compound  system  theory  remark  result
hydroxylated monoclinic ZrO2(-111) surface (4.5 bridging OH/nm²)  surface Zr atom (bonded to 6 O, and to N of the adsorbate; 1.5 Å below the adsorbate-free surface's top heavy atom) beside intact adsorbed HNMe2, coverage 0.75 per nm²  r2SCAN ΔSCF on r2SCAN+rVV10 geometries  its lab check passed, but had no case like this; less sure for a transition metal in a compound  core-level Zr 3d5/2 binding-energy shift (relative to the substrate's own line) -0.27 eV; initial-state part of the Zr 3d5/2 shift (relative to the substrate's own line) -0.36 eV; final-state (screening) part of the Zr 3d5/2 shift (relative to the substrate's own line) 0.09 eV
bare monoclinic HfO2(-111)  Zr atom (in C9H17N2Zr; bonded to 2 N and 5 C, and to 2 O of the surface) of the adsorbed product of the step ZrCp(NMe2)3 → Zr(C5H5)(NMe2)2* + NMe2*, coverage 0.76 per nm²  r2SCAN ΔSCF on r2SCAN+rVV10 geometries  not checked against measurements; the product may have lower forms; less sure for a transition metal in a compound  core-level Zr 3d5/2 binding-energy shift (relative to Zr bonded to 3 N and 5 C in gaseous ZrCp(NMe2)3) 1.20 eV; initial-state part of the Zr 3d5/2 shift (relative to Zr bonded to 3 N and 5 C in gaseous ZrCp(NMe2)3) 2.22 eV; final-state (screening) part of the Zr 3d5/2 shift (relative to Zr bonded to 3 N and 5 C in gaseous ZrCp(NMe2)3) -1.02 eV
amorphous SiO2 after drying, with 1.4 free OH/nm² and exposed, strained Si centers  Zr atom (bonded to 4 N, and to O of the surface) of intact adsorbed Zr(NEtMe)4, coverage 0.69 per nm²  r2SCAN ΔSCF on r2SCAN+rVV10 geometries  not checked against measurements; one small patch, and a learned potential made the glass; the surface is metastable, as it has a lower form; at best metastable, as a reacted form is lower; less sure for a transition metal in a compound  core-level Zr 3d5/2 binding-energy shift (relative to Zr bonded to 4 N in gaseous Zr(NEtMe)4) 1.03 eV; initial-state part of the Zr 3d5/2 shift (relative to Zr bonded to 4 N in gaseous Zr(NEtMe)4) 1.61 eV; final-state (screening) part of the Zr 3d5/2 shift (relative to Zr bonded to 4 N in gaseous Zr(NEtMe)4) -0.58 eV
Si(100)-(2×1), with one F on each dimer atom  Zr atom (bonded to 4 Cl, and to 2 F of the surface) of intact adsorbed ZrCl4, coverage 0.85 per nm²  PBEsol ΔSCF on r2SCAN+rVV10 geometries  not checked against measurements; at best metastable, as a reacted form is lower; less sure, as electrons probably drifted into a level that the hole pulls down; less sure for a transition metal in a compound  core-level Zr 3d5/2 binding-energy shift (relative to Zr bonded to 4 Cl in gaseous ZrCl4) -1.03 eV